Formula	Symmetry	Case	Functional	Density of states within about 0.4 eV of the Fermi level [states/eV per atom]
Ni2Ge	P63/mmc	Zr_Ni (14-fold site), 1 out of 24	HSE03	0.393